First-principles data

Formula; Case; Method; Remark; Energy referenced to nitrogen adsorbed on the surface [eV]
ferromagnetic Co(0001) with subsurface interstitial N; nitrogen overlayer of 4.2 atoms/nm² (2 per cell), most loosely bound atom at its most stable interstitial site within a depth of 2.15 Å, others left adsorbed; RPBE on rescaled rev-vdW-DF2 geometries; the same calculation in rev-vdW-DF2 missed its lab check on pure metals; 0.96
subsurface N interstitial at the Si-terminated PtSi(011) surface; cell convention b < a < c, N, 1.3 nm⁻², most stable site with depth d ≤ 2.37 Å; BEEF-vdW on rescaled rev-vdW-DF2 geometries; "the same calculation in rev-vdW-DF2 missed its lab check on pure metals; a whole plane shifted sideways, so it may depend on the slab's size; reference state: metastable, as a structure with a displaced host atom lies lower"; -0.26
subsurface N interstitial at the Al-terminated Al₃Ti(110) surface; nitrogen overlayer of 10.0 atoms/nm² (7 per cell), most loosely bound atom at its most stable interstitial site 2.15–5 Å deep, others left adsorbed; rev-vdW-DF2; "this method missed its lab check on pure metals; the layer reconstructs the surface, and other reconstructions may be lower; a whole plane shifted sideways, so it may depend on the slab's size; reference state: metastable, as a structure with a displaced host atom lies over 1 eV lower"; -0.16
Si/Ti-terminated C54-TiSi₂(131) slab with N in a subsurface interstitial position; axes a < b < c, the most weakly bound atom of an adsorbed layer of 9.5 N atoms/nm² (7 per cell), with the others left on the surface, most stable site 2.15 to 4.3 Å deep; BEEF-vdW on rescaled rev-vdW-DF2 geometries; "the same calculation in rev-vdW-DF2 missed its lab check on pure metals; the layer reconstructs the surface, and other reconstructions may be lower"; 1.73
interstitial N in the subsurface of Si-terminated tetragonal WSi₂(112); nitrogen overlayer of 9.7 atoms/nm² (8 per cell), most loosely bound atom at its most stable interstitial site 2.15–4.3 Å deep, others left adsorbed; RPBE on rescaled rev-vdW-DF2 geometries; "the same calculation in rev-vdW-DF2 missed its lab check on pure metals; the layer reconstructs the surface, and other reconstructions may be lower; reference state: metastable, as a structure with one of the layer's atoms under the surface lies lower"; 2.67
subsurface N interstitial at the Sc-terminated ScSi(010) surface; axes c < a < b, the most weakly bound atom of an adsorbed layer of 10.3 N atoms/nm² (6 per cell), with the others left on the surface, most stable site up to 2.15 Å deep; rev-vdW-DF2; this method missed its lab check on pure metals; 0.35